First-principles data

Mg5AgO6 [C2/m] | r²SCAN | number of 4d electrons per silver atom in filled states 9.5 | centroid of the occupied Ag 4d PDOS (E_VBM = 0) -3.46 eV | number of 2p electrons per oxygen atom in filled states 5.4 | centroid of the occupied O 2p PDOS (E_VBM = 0) -2.81 eV
Rb3NbF8 [P63mc] | r²SCAN | number of 4p electrons per rubidium atom in filled states 6.0 | centroid of the occupied Rb 4p PDOS (E_VBM = 0) -8.03 eV | number of 4d electrons per niobium atom in filled states 2.1 | centroid of the occupied Nb 4d PDOS (E_VBM = 0) -5.24 eV | number of 2p electrons per fluorine atom in filled states 5.6 | centroid of the occupied F 2p PDOS (E_VBM = 0) -3.20 eV